First-principles data

Within r2SCAN meta-GGA, CrPt2Al4 (space group R-3m) is found to have a Debye temperature derived from elastic moduli of 435.0 K.

Within DFT (PBEsol), LaPtGa5 (space group P4/mmm) is found to have a volume of 19 Å³/atom.